trigonal ScIn$_2$AlN$_4$ (P3m1, No. 156), neutral native In interstitial, 32-atom cell, μ$_i$ = μ$_i$(pure element) / SevenNet-0 (machine-learned potential) / defect formation energy: 5.1 eV
monoclinic Zn$_5$SSe$_2$Te$_2$ (Cm, No. 8), neutral native Te interstitial, 30-atom cell, μ$_i$ = μ$_i$(pure element) / r²SCAN / defect formation energy: 2.8 eV
orthorhombic TiWSi (Pnma, No. 62), neutral Si monovacancy, 24-atom cell, μ$_i$ = μ$_i$(pure element) / PET-OMAD-S (machine-learned potential) / defect formation energy: 3.7 eV
monoclinic PbCd$_5$S$_6$ (Pm, No. 6), neutral Cd monovacancy (site 3 of 5), 24-atom cell, μ$_i$ = μ$_i$(pure element) / r²SCAN / defect formation energy: 3.6 eV